post-reactive complex for Al(C2H5)F2 + Zn(C2H5)2 → Al(C2H5)2F + Zn(C2H5)F (ligand exchange, gas phase), singlet | ωB97X-D3(BJ) | entropy at 298 K and 1 bar relative to the separated reactants: -177.4 J/(mol K) | F-Zn distance (additional bond between the two reactants): 1.99 Å | F-Zn Mayer bond order (additional bond between the two reactants): 0.36 | total Hirshfeld charge on the first reactant's atoms: -0.20 e
entrance-channel complex of the gas-phase RuClF4 + HCl → RuCl2F3 + HF protolysis, quartet | ωB97X-D3(BJ) | entropy at 298 K and 1 bar relative to the separated reactants: -121.8 J/(mol K) | total Hirshfeld charge on the first reactant's atoms: -0.23 e | net spin population on the first reactant's atoms: 3.00
reaction intermediate of Sc(CH3)2Br + Al(CH3)3 → Sc(CH3)3 + Al(CH3)2Br (ligand exchange, gas phase), singlet, with both the old and the new bonds | ωB97X-D3(BJ) | entropy at 298 K and 1 bar relative to the separated reactants: -190.7 J/(mol K) | total Hirshfeld charge on the first reactant's atoms: -0.01 e
the reactant complex of the gas-phase protolysis Ta(CH3)3Cl2 + N2H4 → Ta(NH2NH)(CH3)2Cl2 + CH4, singlet | ωB97X-D3(BJ) | entropy at 298 K and 1 bar relative to the separated reactants: -194.1 J/(mol K) | total Hirshfeld charge on the first reactant's atoms: -0.42 e
gas-phase WH3Br2···BH3 adduct formed prior to ligand exchange to WH4Br and BH2Br, doublet | ωB97X-D3(BJ) | entropy at 298 K and 1 bar relative to the separated reactants: -147.7 J/(mol K) | W-B distance (additional bond between the two reactants): 2.18 Å | W-B Mayer bond order (additional bond between the two reactants): 0.62 | W-H distance (additional bond between the two reactants): 2.26 Å | W-H Mayer bond order (additional bond between the two reactants): 0.13 | H-B distance (additional bond between the two reactants): 1.30 Å
reactant complex of the gas-phase ligand exchange Cu(P(CH3)3)(acac) + Zn(C2H5)2 → Cu(P(CH3)3)(C2H5) + Zn(C2H5)(acac), singlet; acac: acetylacetonate | ωB97X-D3(BJ) | entropy at 298 K and 1 bar relative to the separated reactants: -210.9 J/(mol K) | total Hirshfeld charge on the first reactant's atoms: 0.21 e
reactant complex of the gas-phase abstraction MoH2(EtCp)2 + CH3 → MoH2(cyclo[C(CHCH3)CHCHCHCH])(EtCp) + CH4, doublet | ωB97X-D3(BJ) | entropy at 298 K and 1 bar relative to the separated reactants: -95.4 J/(mol K) | total Hirshfeld charge on the first reactant's atoms: 0.01 e | net spin population on the first reactant's atoms: 0.02
gas-phase HfHF3···BH3 adduct formed prior to ligand exchange to HfH2F2 and BH2F, singlet | ωB97X-D3(BJ) | entropy at 298 K and 1 bar relative to the separated reactants: -147.5 J/(mol K) | Hf-B distance (additional bond between the two reactants): 2.30 Å | Hf-B Mayer bond order (additional bond between the two reactants): 0.55 | Hf-H distance (additional bond between the two reactants): 2.15 Å | Hf-H Mayer bond order (additional bond between the two reactants): 0.27 | H-B distance (additional bond between the two reactants): 1.25 Å
reactant complex of the gas-phase abstraction Pt(CH3)2(cod) + F → Pt(CH2)(CH3)(cod) + HF, doublet; cod: 1,5-cyclooctadiene | ωB97X-D3(BJ) | entropy at 298 K and 1 bar relative to the separated reactants: -120.5 J/(mol K) | Pt-F distance (additional bond between the two reactants): 2.00 Å | Pt-F Mayer bond order (additional bond between the two reactants): 0.66 | total Hirshfeld charge on the first reactant's atoms: 0.39 e | net spin population on the first reactant's atoms: 0.94
post-reactive complex for TiH2Cl2 + SiH4 → TiH3Cl + SiH3Cl (ligand exchange, gas phase), singlet | ωB97X-D3(BJ) | entropy at 298 K and 1 bar relative to the separated reactants: -143.1 J/(mol K) | Ti-Si distance (additional bond between the two reactants): 2.60 Å | Ti-Si Mayer bond order (additional bond between the two reactants): 0.41 | Ti-H distance (additional bond between the two reactants): 1.87 Å | Ti-H Mayer bond order (additional bond between the two reactants): 0.32 | total Hirshfeld charge on the first reactant's atoms: -0.08 e
an intermediate of the gas-phase protolysis Ru(CH3)Cp(CO)2 + CH3OH → Ru(CH3O)Cp(CO)2 + CH4, singlet, in which the incoming O or N is bound to a CO's carbon | ωB97X-D3(BJ) | entropy at 298 K and 1 bar relative to the separated reactants: -152.6 J/(mol K) | C-O distance (additional bond between the two reactants): 1.38 Å | C-O Mayer bond order (additional bond between the two reactants): 0.91 | total Hirshfeld charge on the first reactant's atoms: -0.01 e
gas-phase Co(CH2CHCH2)(CO)3···AlH(CH3)2 adduct formed prior to ligand exchange to CoH(CO)3 and Al(CH2CHCH2)(CH3)2, singlet | ωB97X-D3(BJ) | entropy at 298 K and 1 bar relative to the separated reactants: -192.8 J/(mol K) | Co-Al distance (additional bond between the two reactants): 2.83 Å | Co-Al Mayer bond order (additional bond between the two reactants): 0.23 | total Hirshfeld charge on the first reactant's atoms: 0.27 e